- amorphous Si3N4 with 4.3 NH2 and 4.3 NH per 100 Å² of surface, reaction [C7H5O2]* + Ru(EtCp)2 → EtCp* + [C7H5O2]Ru(EtCp) (Ru(EtCp)2 = bis(ethylcyclopentadienyl)ruthenium) at a full inhibitor layer of benzoic acid (bound by PhCOOH + NH2* → C7H5O2* + NH3; 4.3 per nm²), 1.16 nm² periodic slab model: optB88-vdW//r2SCAN+rVV10 (remark: not checked against measurements; from a constrained structure, not a true saddle; its edge-sharing tetrahedra may be unusually reactive; one patch of a glass that a learned potential made; the slab has a lower form) transition-state energy (relative to the separated reactants) 10.05 eV, activation barrier (from the adsorbed state) 10.98 eV
- wurtzite AlN [P63mc], interstitial Al, charge 0, spin 1/2, about Cs symmetry, nucleus: Al with 4 N at 1.89 to 2.12 Å and 1 Al at 2.48 Å, 3.0 Å from the atom with the most spin, mean of 2 alike: PBEsol on HSE06 geometries (remark: the isotropic part lacks core polarization) isotropic ²⁷Al hyperfine coupling a 33.4 MHz, axial ²⁷Al hyperfine coupling b (A∥ = a + 2b) 7.42 MHz
- gas-phase DI channel e⁻ + SbH3 → 2e⁻ + SbH2⁺ + H: B2GP-PLYP-D3(BJ)//ωB97X-D3(BJ) (remark: not checked against measurements) thermochemical threshold energy at 0 K 11.31 eV
- monoclinic zirconium(IV) oxide [P21/c, #14], tungsten substitutional on zirconium, μ_tot(q = +2) = 0 μB, μ_tot(q = +1) = 1 μB: DD-r2SCAN (remark: the host also self-traps holes; such barriers missed their lab check, and real ones can be far lower) classical capture barrier from the configuration-coordinate curves (hole capture at charge +1) 1.70 eV, Marcus capture barrier (hole capture at charge +1) 1.40 eV
- bare TiC(100), surface Ti atom (bonded to 6 C; 2.2 Å below the surface's top heavy atom; one of 13 alike): PBEsol ΔSCF on r2SCAN+rVV10 geometries (remark: its lab check passed, but had no case like this; its calibration, in a metal, may not carry over) core-level Ti 2p3/2 binding energy (from the Fermi level, calibrated to one measured line) 454.29 eV
- 3C-SiC (space group F-43m) doped with 3.0×10²¹ cm⁻³ As occupying 6.25% of the C sites, periodic charge-neutral doping, pristine r2SCAN lattice constants, SOC not included: HSE06 on r2SCAN geometries (remark: not checked against measurements) shift of the valence band edge on doping (aligned at the host's cores) 0.150 eV, spectral weight kept by the valence band edge 83 %, share of the valence band edge on As 14 %, shift of the conduction band edge on doping (aligned at the host's cores) -0.283 eV, spectral weight kept by the conduction band edge 98 %, share of the conduction band edge on As 4.2 %
- gas-phase dissociative ionization e⁻ + GeMe2(tBu) → GeMe2⁺ + tBu + 2 e⁻: B2GP-PLYP-D3(BJ)//ωB97X-D3(BJ) (remark: not checked against measurements) thermochemical threshold energy at 0 K 9.57 eV
- the Σ17 (223) twin boundary in B20 CoSi: r2SCAN (remark: not checked against measurements; r2SCAN probably overstates its magnetism; a lower structure may exist; may not be converged) work of separation 3.46 J/m²
- Ag substituting for Al at the Σ3 (112)[1-10] symmetric tilt grain boundary in CsCl-type RuAl, 2.29 solute atoms per nm²: r2SCAN (remark: a lower, rearranged form isn't counted) shortest Ag-Al distance 2.55 Å, shortest Ag-Ru distance 2.64 Å, Bader charge of the Ag solute -0.42 e, expansion normal to the boundary, relative to the clean one 0.03 Å
- BBB/NiSi(111) with mixed Ni/Si termination: rev-vdW-DF2 (remark: this method missed its lab check; the surface itself rearranges) formation energy (against BH3(g) and H2(g)) -1.94 eV
- Rh(CH2CHCH2)3 + Si2H6 → Rh(CH2CHCH2)2(SiH3) + SiH3CH2CHCH2 (silylation, gas phase): PBE0-D3(BJ)//ωB97X-D3(BJ) (remark: not checked against measurements) activation enthalpy at 298 K (from separated reactants, singlet path) 37.5 kJ/mol
- CuI(110) surface, vacancy left by removing a top Cu atom (originally bonded to 3 I) and 1 I, in-plane supercell area: 1.52 nm2: HSE06-D3(BJ)//r2SCAN+rVV10 (remark: not checked against measurements; includes a rearrangement of the surface; the vacancy's form may be peculiar to r2SCAN+rVV10) change in energy once the other metal atoms can change sites -0.40 eV